With PBEsol+DMFT, we obtain for intermetallic NbCo2Pt (P4/mmm, No. 123) a calculated Eg of 0.00 eV.

With HSE06, we obtain for intermetallic Ir8Ni (I4/mmm, No. 139) a calculated Eg of 0.00 eV.

Calculations on tungsten trioxide (P-42_1m, No. 113) with HSE06@PBE yield a calculated Eg of 2.69 eV. Experimentally, WO3 (P21/c) has a band gap of 2.6 eV (n-type).

Calculations on Ca2B2SiO7 (P-421m) (-2% uniaxial strain along [100]) with GLLB-SC yield a calculated Eg of 9.91 eV.

Calculations on Sc3GeN (Pm-3m) (at 12 GPa) with WC yield a calculated Eg of 0.00 eV.

Calculations on the cobalt zirconium silicide Co2ZrSi2 (I4/mmm, No. 139) ([100] axis strained uniaxially by -1%) with HSE12s yield a calculated Eg of 0.00 eV.

With CAM-B3LYP, we obtain for KIn3I4 (Cmmm) a calculated Eg of 4.32 eV.

Calculations on the bismuth ruthenium nickel oxide Bi2RuNiO6 (P4/mmm, No. 123) with PBEsol yield a calculated Eg of 0.00 eV.

Calculations on PdSrAs2O6 (R3m, No. 160) with DD-PBE0 yield a calculated Eg of 2.46 eV.

With HSE12s, we obtain for intermetallic Nb3Ru4In (R-3m, No. 166) (+1.5% isotropic strain within the (0001) plane) a calculated Eg of 0.00 eV.

With HSE06, we obtain for Al3Cu2CoTaScLi (Pm, No. 6) (-0.8% isotropic strain within the (001) plane) a calculated Eg of 0.00 eV.

With HSE06, we obtain for Mo5Ru3Ni2 (Cm) a calculated Eg of 0.00 eV.

Calculations on intermetallic Ta6Al7 (R-3m, No. 166) ([11-20] axis strained uniaxially by -2%) with optPBE-vdW yield a calculated Eg of 0.00 eV.

Calculations on SrPd2SnP (I4mm) (on the lattice of SrPd2GeP) with PBEsol yield a calculated Eg of 0.00 eV.

Calculations on Ca4Sn2S3O5 (Pm) (+1% biaxial strain in the (001) plane, other dimensions held) with WC yield a calculated Eg of 0.67 eV.

With PBEsol+DMFT, we obtain for the vanadium copper silicide V2CuSi (Ama2, No. 40) a calculated Eg of 0.00 eV.

With r2SCAN, we obtain for Rb2GeBr2I2 (I4/mmm, No. 139) (under biaxial strain of +2% in the (001) plane, other dimensions fixed) a calculated Eg of 1.49 eV.

Calculations on C6H14Cl2N2O2Zn (P-1, No. 2) (6 GPa) with RS-DDH yield a calculated Eg of 6.87 eV.

With DD-r2SCANH, we obtain for CdZnCsBO3Cl2 (R3, No. 146) (1 GPa) a calculated Eg of 7.10 eV.

Calculations on intermetallic NbFePd4 (Cmmm, No. 65) with HSE06 yield a calculated Eg of 0.00 eV.

With HISS, we obtain for As3SeS2Cl3 (R3, No. 146) a calculated Eg of 2.10 eV.

Calculations on the strontium hafnium tin sulfide Sr2HfSnS6 (P4mm, No. 99) with r2SCAN yield a calculated Eg of 0.00 eV.

Calculations on YAgPo2 (Fd-3m, No. 227) with HSE06 yield a calculated Eg of 1.26 eV.

With HSE06, we obtain for the rubidium osmium sulfide Rb3OsS4 (I4/mmm, No. 139) (remark: doubtful) a calculated Eg of 0.22 eV.